Task: estimate the r²SCAN result for Nb2O7Sn2 (Fd-3m, cubic).
Answer: formation enthalpy -2.23 eV per atom

Q: What does r2SCAN+rVV10 give for Ca2SbI (R-3m)?
A: The volume is 34.2 Å3/atom.

Q: What does HSE06 give for BaAgP (P63/mmc)?
A: The theoretical lowest direct bandgap is 1.10 eV.

Task: estimate the r2SCAN+rVV10 result for HNaSe (R3m, rhombohedral).
Answer: m_e* 0.29 m0